DFT (r2SCAN) run on CaSr₂Si₆ [P6/mmm] finished: states at the Fermi level = 0.55 per eV per atom
DFT (r2SCAN) run on OsTe2 [Pa-3] finished: sunlight absorbed by an opaque piece = 58 %, daylight through a 10 nm film = 26 %, mean interband ε2 from 800 to 2500 nm = 1.2
DFT (r2SCAN) run on TiUNa₂N₄ [P2/m] finished: mean electron mass = 1.50 m_e
r²SCAN+U run on FeNaCs₂F₆ [Fm-3m] finished: net moment = 0.00 μB/atom
DFT (r2SCAN) run on Pd6Cu5P [Immm] finished: volume = 13.3 Å³/atom
r²SCAN shifted to the HSE06 gap run on Ta₂Mg₂CuO₈ [C2/c] finished: refractive index at long wavelengths = 1.93, electronic permittivity = 3.72, refractive index at 589 nm = 1.96, birefringence at long wavelengths = 0.076, birefringence at 589 nm = 0.082, Abbe number = 42
DFT (r2SCAN) run on Ti₄InC₂Bi [P-6m2] finished: field gradient Vzz (In) = -26.9 ×10²¹ V/m², field gradient's asymmetry (In) = 0.00, quadrupole coupling size (In) = 502 MHz, highest NQR line (In) = 83.7 MHz, field gradient Vzz (C) = 0.22 ×10²¹ V/m², field gradient's asymmetry (C) = 0.00
DFT (r2SCAN) run on MgIrPtB [Amm2] (remark: metallic, and in good metals electrons carry most of the heat) finished: bulk over shear modulus = 1.98, longitudinal sound speed = 4.96 km/s, transverse sound speed = 2.72 km/s, mean sound speed = 3.04 km/s, Debye temperature = 383 K, minimum lattice thermal conductivity = 1.0 W/(m K)
DFT (r2SCAN) run on Zn₅AuZr₄ [C2/m] finished: interband ε2 (0.5 eV) = 81, interband ε2 (0.75 eV) = 50, interband ε2 (1 eV) = 35, interband ε2 (1.25 eV) = 25, interband ε2 (1.5 eV) = 22, interband ε2 (2 eV) = 16
DFT (r2SCAN) run on Al₂NiY [Cmmm] finished: field gradient Vzz (Y) = 3.51 ×10²¹ V/m², field gradient's asymmetry (Y) = 0.11, field gradient Vzz (Ni) = -1.09 ×10²¹ V/m², field gradient's asymmetry (Ni) = 0.69, quadrupole coupling size (Ni) = 4.28 MHz, highest NQR line (Ni) = 2.30 MHz
r²SCAN+rVV10 run on BaV2F12 [C2] finished: hole density of states mass = 13 m_e, effective density of valence states at 300 K = 1.2e+21 per cm³, distance to the next valence band = 0.05 eV
r²SCAN+rVV10 run on C15H11FO [P-1] finished: electrons per atom (filled shells, F 2p) = 5.3, band centre from the valence band top (filled shells, F 2p) = -6.01 eV
DFT (r2SCAN) run on ZnBa₃Te₂O₉ [P-3m1] finished: states at the Fermi level = 0.018 per eV per atom
DFT (r2SCAN) run on PdFe₃Hf₄ [Pmmm] finished: mean field temperature = 603 K, Curie Weiss temperature = 591 K
DFT (r2SCAN) run on AgIn2 [I41/amd] finished: interband ε2 (3 eV) = 7.5, interband ε2 (5 eV) = 2.0
r²SCAN+rVV10 run on Bi₂Ba₅O₂ [P4/mmm] finished: shear modulus = 17.4 GPa, Young's modulus = 45.6 GPa, Poisson ratio = 0.31, density = 6.19 g/cm³, hydrostatic bulk modulus = 40.3 GPa, universal anisotropy index = 1.7
r²SCAN+rVV10 run on USe₂Br₂ [C2/m] finished: electrons per atom (filled shells, U 6d) = 2.3, electrons per atom (filled shells, U 5f) = 2.9, band centre from the valence band top (filled shells, U 5f) = -0.49 eV, electrons per atom (filled shells, Se 4p) = 4.1, band centre from the valence band top (filled shells, Se 4p) = -2.55 eV, electrons per atom (filled shells, Br 4p) = 5.2
r²SCAN+rVV10 run on NaLi2LaBr6 [R3] finished: nearest neighbours (Li–Br) = 2.67 Å, nearest neighbours (Na–Br) = 2.89 Å, nearest neighbours (La–Br) = 2.93 Å
DFT (r2SCAN) run on LaCo3Zn2 [P6/mmm] finished: volume = 15.7 Å³/atom
r²SCAN+rVV10 run on Sn₂BiTe₄ [Fdd2] finished: resistivity times mean free path along worst axis = 78.6 ×10⁻¹⁶ Ω m²
DFT (r2SCAN) run on ReRb₃Cs₂O₆ [C2/m] finished: electrons per atom (filled shells, O 2p) = 5.1, band centre from the valence band top (filled shells, O 2p) = -1.60 eV
r²SCAN+rVV10 run on C₁₀H₄O₂S₄ [P-1] finished: hole mass (at 20° from [110]) = 2.7 m_e, hole mass (at 13° from [1−10]) = 3.2 m_e, hole mass (at 9° from c) = 12 m_e
r²SCAN+rVV10 shifted to the HSE06 gap run on ZrMnSr₂Se₅ [Cmc2₁] finished: refractive index at 589 nm (along a) = 3.32, refractive index at 589 nm (along b) = 3.41, refractive index at 589 nm (along c) = 3.03
DFT (r2SCAN) run on Nb2Rh3Pt3 [Pmmm] finished: elastic constant (C11) = 417 GPa, elastic constant (C12) = 205 GPa, elastic constant (C13) = 206 GPa, elastic constant (C22) = 415 GPa, elastic constant (C23) = 208 GPa, elastic constant (C33) = 413 GPa